First-principles data

## Zr2Fe2AsI in R3m, +3.6% shear strain between [1-100] and [0001]
rev-vdW-DF2 results
calculated VBM–CBM gap: 0.5 eV

## orthorhombic HfTiSi4 in Amm2
PBEsol results
formation enthalpy: -0.7 eV atom⁻¹